Calculated properties

| Formula | Symmetry | Case | Method | Remark | Result |
|---|---|---|---|---|---|
| Mn4O7 | R-3 | - | r²SCAN+U | - | cell volume per atom 11.2 Å^3/atom |
| GdYAl4 | F-43m | - | r2SCAN | - | net magnetic moment μ 1.31 Bohr magnetons per atom |
| Cs2SnF6 | P-3m1 | - | r2SCAN | - | shear modulus G 12 GPa; Young's modulus of elasticity 31 GPa |
| CuInS2 | Pna2_1 | - | r2SCAN | - | energy liberated on incorporation of O2 3.87 eV per molecule; gravimetric O2 uptake in the first step 14.8 % |
| K5Ni2O6 | C2/m | - | r2SCAN | - | theoretical E_g (direct) 0.29 eV |
| TiSbI3Cl4 | P6_3mc | - | HSE06 | - | theoretical E_g (direct) 2.40 eV |
| Na2CrO4 | Fd-3m | compare: structure | PBE | - | DFT-PBE energy gap E_g 2.66 eV |
| N2S3O5 | Cm | - | HSE06 | - | theoretical energy band gap 3.75 eV |
| EuZnBiSb | I4/mmm | - | r2SCAN | - | shear modulus G 25 GPa; Young's modulus of elasticity 62 GPa |
| Li2MnCrS4 | Pc | - | PBE | - | maximum on-site magnetic moment 3.79 μB; μ_0M_s 0.00 T; lowest energy among non-FM spin configurations, referenced to FM -39 meV per magnetic atom |
| SrBe2N2 | I4/mcm | - | HSE06 | - | net magnetic moment μ 0.00 Bohr magnetons per atom |
| Li2MnSe2 | Fdd2 | - | a study of an altermagnet's splitting in HSE06 (with r²SCAN+rVV10's k-mesh correction) | from a coarse k-mesh | average altermagnetic spin splitting (HSE06) 0.046 eV |
| MnAlO(PO4) | C2/m | - | r2SCAN | - | net magnetic moment μ 0.00 Bohr magnetons per atom |
| Co2F7 | P1 | - | r²SCANh | - | cell volume per atom 12.4 Å^3/atom |
| K2SiO3 | Cmc21 | - | PBE | - | net magnetic moment μ 0.00 Bohr magnetons per atom |
| Cs5Ni4O9 | Imm2 | - | r2SCAN | - | maximum on-site magnetic moment 0.89 μB; μ_0M_s 0.00 T; lowest energy among non-FM spin configurations, referenced to FM -3 meV per magnetic atom |
| CaMg2N2 | P-3m1 | - | r2SCAN | - | D_calc 2.97 g/cm³; energy above the convex hull of competing phases -48 meV atom⁻¹; energy of cohesion 4.00 eV/atom |
| KCrF3 | I4/mcm | - | r²SCAN+U+rVV10 | - | formation energy per atom -2.87 eV/atom |
| TaOsB | P-62m | - | PBE | - | cell volume per atom 12.6 Å^3/atom |
| KTl2AlF6 | Fm-3m | - | an optimally tuned hybrid with spin-orbit coupling | - | theoretical energy band gap 8.01 eV |
| Mg2Ta7H11 | C2/m | - | r2SCAN | - | cell volume per atom 9.5 Å^3/atom |
| AlAsO3 | R-3 | - | r²SCAN+rVV10 | - | formation energy per atom -2.34 eV/atom |
| Ruddlesden-Popper Sr2HfO4 | - | - | PBE0 | - | theoretical energy band gap 6.02 eV |
| Ta4V2Ni3Si3 | Amm2 | - | r2SCAN | the magnetic order is undecided | maximum on-site magnetic moment 0.21 μB; μ_0M_s 0.07 T; unsigned degree of spin polarisation at E_F 5 %; lowest energy among non-FM spin configurations, referenced to FM 0.0 meV per magnetic atom |